Q: What does DFT-PBEsol give for tricalcium tungstate [Fm-3m, no. 225] (remark: doubtful)?
A: The hole mass (harmonic mean over directions) is 1.481 m_e.